PBEsol+D3(BJ) gives CsKNa2SeTe in #99 (remark: doubtful: it includes the strain energy of another functional's geometry) an energy of mixing from K2Na2SeTe and Cs2Na2SeTe in the P4mm structure of 7.702 meV/atom.
rev-vdW-DF2 predicts that CsK3Na4Se2Te2 in I4mm (remark: doubtful: it includes the strain energy of another functional's geometry) has an energy of mixing from K2Na2SeTe and Cs2Na2SeTe in the P4mm structure of 6.728 meV/atom.